DFT results

r²SCAN gives LaTiN₂ in P4/nmm, tetragonal a volume of 14.4 Å³/atom.